diamond cubic Si [Fd-3m], Ge on Si's site next to a vacancy of Si, charge -1, spin 3/2, about C3v symmetry, nucleus: Si with 4 Si at 2.36 to 2.37 Å, 6.54 Å from the atom with the most spin, mean of 3 alike / DFT-HSE06 (remark: the ground state is unsure) / net spin on the atom (in its Voronoi cell) 0.030 electrons / net s spin on the atom (in its PAW sphere) 0.002 electrons / net p spin on the atom (in its PAW sphere) 0.011 electrons / net d spin on the atom (in its PAW sphere) 0.001 electrons